orthorhombic Y<sub>2</sub>Ge<sub>3</sub>(001) surface in Immm, orthorhombic, slab thickness = 4.2 Å | PBEsol | electronic DOS in a window of about ±0.2 eV centered on the Fermi energy: 1.065 states/eV per atom
tetragonal Sc<sub>4</sub>Ru<sub>3</sub>Si in P4/mmm, tetragonal | BLYP | electronic DOS in a window of about ±0.2 eV centered on the Fermi energy: 0.499 states/eV per atom
hexagonal IrCo<sub>2</sub> in P-6m2, hexagonal | r2SCAN (remark: not the ground state) | electronic DOS in a window of about ±0.2 eV centered on the Fermi energy: 0.807 states/eV per atom | spin polarization ratio near the Fermi energy: -44.55 % | maximum atom-resolved spin moment: 2.090 μB
Pt2Cu, (0001) film, about 13 Å thick, with Pd for the outermost Pt | r2SCAN (remark: doubtful) | electronic DOS in a window of about ±0.2 eV centered on the Fermi energy: 0.874 states/eV per atom
trigonal Mg<sub>2</sub>ScPd<sub>2</sub>(10-11) surface in P-3m1, trigonal, slab thickness = 12.7 Å | TM | electronic DOS in a window of about ±0.2 eV centered on the Fermi energy: 0.583 states/eV per atom
monoclinic IrSi (iridium monosilicide) in P2<sub>1</sub>/c, monoclinic, (100) slab, slab thickness = 8.4 Å | r2SCAN+rVV10 | electronic DOS in a window of about ±0.2 eV centered on the Fermi energy: 0.429 states/eV per atom
Pt<sub>2</sub>Pd<sub>2</sub>Sn, (100) surface slab, ~9 Å thick ({100} of the parent tetragonal lattice), outermost Pd replaced by Co | r2SCAN | electronic DOS in a window of about ±0.2 eV centered on the Fermi energy: 0.587 states/eV per atom | spin polarization ratio near the Fermi energy: -23.99 % | maximum atom-resolved spin moment: 2.188 μB
Ta5Mo in C2/m | r2SCAN | electronic DOS in a window of about ±0.2 eV centered on the Fermi energy: 1.085 states/eV per atom
tetragonal MoRu<sub>2</sub>Si(110) surface in P4/mmm, tetragonal, slab thickness = 4.0 Å | HSE06 | electronic DOS in a window of about ±0.2 eV centered on the Fermi energy: 0.841 states/eV per atom
Co<sub>2</sub>Pt<sub>2</sub>NiAl, (010) surface slab, film thickness ~7 Å, plane indexed on the ordered lattice | HSE06 | electronic DOS in a window of about ±0.2 eV centered on the Fermi energy: 0.262 states/eV per atom | spin polarization ratio near the Fermi energy: 5.94 % | maximum atom-resolved spin moment: 2.266 μB
CaNiPN in P4/nmm, (100) surface, 10.9 Å film | WC | electronic DOS in a window of about ±0.2 eV centered on the Fermi energy: 0.375 states/eV per atom
orthorhombic Ba<sub>3</sub>Sr<sub>2</sub>Pd(010) surface in Immm, orthorhombic, slab thickness = 9.3 Å | HSE06 | electronic DOS in a window of about ±0.2 eV centered on the Fermi energy: 0.909 states/eV per atom
NaZrS2 in R-3m, (11-20) surface, 5.4 Å film | r2SCAN | electronic DOS in a window of about ±0.2 eV centered on the Fermi energy: 0.167 states/eV per atom
tetragonal CoPtNi<sub>3</sub>Al<sub>3</sub> in P4mm, tetragonal | r2SCAN | electronic DOS in a window of about ±0.2 eV centered on the Fermi energy: 0.536 states/eV per atom
RhCo in P-3m1 | r2SCAN | electronic DOS in a window of about ±0.2 eV centered on the Fermi energy: 1.026 states/eV per atom | spin polarization ratio near the Fermi energy: -30.19 % | maximum atom-resolved spin moment: 2.086 μB
HfTiCu3 in P4/nmm, (100) surface, 9.5 Å film | mBEEF | electronic DOS in a window of about ±0.2 eV centered on the Fermi energy: 0.659 states/eV per atom